Calculated properties

Q: What does r²SCAN give for cubic Cd3Y (space group Fm-3m, #225)?
A: The phonon energy below which half of the resistivity at 77 K lies is 7.2 meV.

Task: estimate the r²SCAN result for tetragonal In2ZnAg9 (space group P4/mmm, #123).
Answer: phonon energy below which half of the resistivity at 77 K lies 8.7 meV

Task: estimate the r²SCAN result for tetragonal ordered TiGa0.2Al0.8 (space group P4/mmm, #123).
Answer: phonon energy below which half of the resistivity at 77 K lies 17 meV

Task: estimate the r²SCAN result for Zr4CO (space group Pnc2).
Answer: phonon energy below which half of the resistivity at 77 K lies 17 meV